First-principles data

Formula  Space group  Case  Method  Remark  Electron work function [eV]
Sn<sub>2</sub>Cu  Fm-3m, cubic  (311)-oriented surface, 9.6 Å thin film  HSE06  -  4.2
ZnMg<sub>4</sub>Ca<sub>2</sub>  R-3m, rhombohedral  (0001)-oriented surface, 7.4 Å thin film  r2SCAN  doubtful  3.7
Hf5MnRh4  P4/mmm  (110) surface, 4.5 Å film  PBEsol  -  3.9
CrV<sub>2</sub>B<sub>6</sub>  P6/mmm, hexagonal  (10-10)-oriented surface, 17.8 Å thin film  rMS-RPBEl  doubtful  5.1
Al<sub>4</sub>CuNiRu<sub>2</sub>  I4mm, tetragonal  (100)-oriented surface, 10.0 Å thin film  r2SCAN  -  4.9
ZrHfB<sub>4</sub>  P6/mmm, hexagonal  (11-20)-oriented surface, 9.4 Å thin film  r2SCAN  -  4.1
Mo<sub>4</sub>V<sub>5</sub>  I4/mmm, tetragonal  (110)-oriented surface, 6.4 Å thin film  r2SCAN  -  4.8
SnPd<sub>6</sub>Mg<sub>5</sub>  P2/m, monoclinic  (001)-oriented surface, 6.6 Å thin film  PBEsol  -  4.2
PtSbSe  Pmn2<sub>1</sub>, orthorhombic  (110)-oriented surface, 9.6 Å thin film  SCAN+rVV10  -  4.9
In<sub>5</sub>YLa<sub>4</sub>  P4/mmm, tetragonal  (110)-oriented surface, 10.8 Å thin film  r2SCAN+D3(BJ)+SOC  -  3.0
Ta2AuAl  P4/mmm  (110) surface, 8.1 Å film  r2SCAN  -  4.0
InTi<sub>2</sub>N  R3m, rhombohedral  (11-20)-oriented surface, 9.1 Å thin film  HISS  -  3.5